Calculated properties

[r2SCAN] L21 YCu2In: crystal density = 7.65 g/cm^3, energy above the convex hull of competing phases = 42 meV/atom, cohesive energy = 3.94 eV atom⁻¹, total DOS at the Fermi energy = 0.33 per eV per atom
[r2SCAN] tetragonal Ga2SbP [I-42d, No. 122]: crystal density = 5.03 g/cm^3, energy above the convex hull of competing phases = 37 meV/atom, cohesive energy = 3.25 eV atom⁻¹
[r2SCAN] tetragonal SrHgBr4 [I4_1/a, No. 88]: crystal density = 5.15 g/cm^3, energy above the convex hull of competing phases = 23 meV/atom, cohesive energy = 2.73 eV atom⁻¹
[r²SCAN+rVV10] K2PdP2 [Cmcm]: crystal density = 3.19 g/cm^3, energy above the convex hull of competing phases = -64 meV/atom, cohesive energy = 3.30 eV atom⁻¹ [lab value: density 3.142 g/cm³ (K2PdAs2 type, X-ray)]
[r2SCAN] rhombohedral Mg3Pd4Bi [R-3m, No. 166]: crystal density = 8.62 g/cm^3, energy above the convex hull of competing phases = 29 meV/atom, cohesive energy = 3.56 eV atom⁻¹, total DOS at the Fermi energy = 0.28 per eV per atom
[r2SCAN] orthorhombic calcium zirconium oxide: crystal density = 4.62 g/cm^3, energy above the convex hull of competing phases = -20 meV/atom, cohesive energy = 6.85 eV atom⁻¹ [lab value: density 4.621 g/cm³ (perovskite type, X-ray cell volume)]
[r²SCAN+rVV10] orthorhombic Hf3CBi [Cmcm, No. 63]: crystal density = 13.53 g/cm^3, energy above the convex hull of competing phases = -4 meV/atom, cohesive energy = 6.68 eV atom⁻¹, total DOS at the Fermi energy = 0.42 per eV per atom
[r²SCAN+rVV10] monoclinic BiFeO [P2/c, No. 13]: crystal density = 8.45 g/cm^3, energy above the convex hull of competing phases = 233 meV/atom, cohesive energy = 4.19 eV atom⁻¹, total DOS at the Fermi energy = 0.60 per eV per atom
[r²SCAN+rVV10] monoclinic Tl3ScSe3 [P2_1/m, No. 11]: crystal density = 7.35 g/cm^3, energy above the convex hull of competing phases = 5 meV/atom, cohesive energy = 3.78 eV atom⁻¹
[r2SCAN] SrCd3O4 [Imm2]: crystal density = 6.18 g/cm^3, energy above the convex hull of competing phases = 81 meV/atom, cohesive energy = 3.66 eV atom⁻¹
[r2SCAN] YInO3 [Ibca]: crystal density = 5.95 g/cm^3, energy above the convex hull of competing phases = 42 meV/atom, cohesive energy = 5.83 eV atom⁻¹
[r2SCAN] trigonal CsP3O8 [P-3, No. 147]: crystal density = 3.53 g/cm^3, energy above the convex hull of competing phases = 10 meV/atom, cohesive energy = 5.05 eV atom⁻¹
[r²SCAN+U] monoclinic LiTiF5 [C2/c, No. 15]: crystal density = 2.73 g/cm^3
[r2SCAN] melilite-type Ca2ZnGe2O7: crystal density = 4.10 g/cm^3, energy above the convex hull of competing phases = 29 meV/atom, cohesive energy = 5.13 eV atom⁻¹
[r2SCAN] hexagonal Zr5Sn3N [P6_3/mcm, No. 193]: crystal density = 7.67 g/cm^3, energy above the convex hull of competing phases = -14 meV/atom, cohesive energy = 5.71 eV atom⁻¹, total DOS at the Fermi energy = 0.50 per eV per atom
[r²SCAN+rVV10] orthorhombic Cs2TeOF4 [Cmcm, No. 63]: crystal density = 4.81 g/cm^3, energy above the convex hull of competing phases = -40 meV/atom, cohesive energy = 3.82 eV atom⁻¹
[r2SCAN] SrIrAs2 [Cmcm]: crystal density = 8.33 g/cm^3, energy above the convex hull of competing phases = 52 meV/atom, cohesive energy = 4.48 eV atom⁻¹, total DOS at the Fermi energy = 0.40 per eV per atom
[r2SCAN] trigonal LaScTeO6 [P-31c, No. 163]: crystal density = 5.33 g/cm^3, energy above the convex hull of competing phases = 7 meV/atom, cohesive energy = 5.74 eV atom⁻¹
[r2SCAN] monoclinic Cu2In2SiS6 [Cc, No. 9]: crystal density = 4.19 g/cm^3, energy above the convex hull of competing phases = 47 meV/atom, cohesive energy = 3.81 eV atom⁻¹ [lab value: Cu2In2SiS6 (monoclinic): density 4.2342 g/cm³ (X-ray density)]
[r²SCAN+rVV10] AgTaWO6 [Ima2]: crystal density = 6.85 g/cm^3, energy above the convex hull of competing phases = 63 meV/atom, cohesive energy = 6.32 eV atom⁻¹
[r2SCAN] rhombohedral Ta3MnFe8 [R3m, No. 160]: crystal density = 10.94 g/cm^3, energy above the convex hull of competing phases = -6 meV/atom, cohesive energy = 5.47 eV atom⁻¹, total DOS at the Fermi energy = 0.57 per eV per atom
[r2SCAN] orthorhombic V2BC [Cmcm, No. 63]: crystal density = 5.69 g/cm^3, energy above the convex hull of competing phases = 44 meV/atom, cohesive energy = 6.51 eV atom⁻¹, total DOS at the Fermi energy = 0.49 per eV per atom
[r2SCAN] tetragonal In2GeS [I-42d, No. 122]: crystal density = 4.99 g/cm^3, energy above the convex hull of competing phases = 16 meV/atom, cohesive energy = 3.25 eV atom⁻¹
[r²SCAN+rVV10] Y5AuTe4 [I4/m]: crystal density = 6.70 g/cm^3, energy above the convex hull of competing phases = 21 meV/atom, cohesive energy = 5.01 eV atom⁻¹, total DOS at the Fermi energy = 0.28 per eV per atom
[r2SCAN] orthorhombic Sr2Al6O11 [Pnnm, No. 58]: crystal density = 3.79 g/cm^3, energy above the convex hull of competing phases = -3 meV/atom, cohesive energy = 6.30 eV atom⁻¹
[r2SCAN] tetragonal Zr2TcIn [P4/mmm, No. 123]: crystal density = 8.22 g/cm^3, energy above the convex hull of competing phases = -9 meV/atom, cohesive energy = 5.46 eV atom⁻¹, total DOS at the Fermi energy = 0.26 per eV per atom
[r2SCAN] triclinic Cu2InGaTeS3 [P1, No. 1]: crystal density = 5.07 g/cm^3, energy above the convex hull of competing phases = 50 meV/atom, cohesive energy = 3.57 eV atom⁻¹
[r2SCAN] hexagonal ErZnIn [P6_3/mmc, No. 194]: crystal density = 8.79 g/cm^3, energy above the convex hull of competing phases = 53 meV/atom, total DOS at the Fermi energy = 0.59 per eV per atom
[r2SCAN] monoclinic InSbO4 (indium antimonate) [P2_1/c, No. 14]: crystal density = 6.81 g/cm^3, energy above the convex hull of competing phases = -102 meV/atom, cohesive energy = 4.44 eV atom⁻¹ [lab value: InSbO4 (tetragonal, P42/mnm): density 6.89 g/cm³ (calculated from lattice parameters)]
[r2SCAN] orthorhombic Sc3Te4 [Cmmm, No. 65]: crystal density = 5.36 g/cm^3, energy above the convex hull of competing phases = 23 meV/atom, cohesive energy = 4.45 eV atom⁻¹, total DOS at the Fermi energy = 0.35 per eV per atom
[r2SCAN] M′-samarium tantalate: crystal density = 8.52 g/cm^3, energy above the convex hull of competing phases = -69 meV/atom [lab value: SmTaO4 (C2/c): density 8.55 g/cm³ (X-ray diffraction)]
[r2SCAN] hexagonal Y3GeN2 [P6_3/mmc, No. 194]: crystal density = 5.76 g/cm^3, energy above the convex hull of competing phases = 106 meV/atom, cohesive energy = 5.83 eV atom⁻¹, total DOS at the Fermi energy = 0.17 per eV per atom